At the DFT-HSE06 level, Rb5CuP2 (P63/mmc) shows a calculated VBM–CBM gap of 0.80 eV.
According to DFT-r2SCAN, LaGa3SnS7 (P21/c) has a Vzz(La) of -7.03 ×10²¹ V/m², an EFG asymmetry parameter η at the La site of 0.79, a magnitude of the La quadrupole coupling constant of 35.0 MHz, a highest La NQR frequency of 7.00 MHz, a Vzz(Sn) of -8.47 ×10²¹ V/m² and an EFG asymmetry parameter η at the Sn site of 0.06.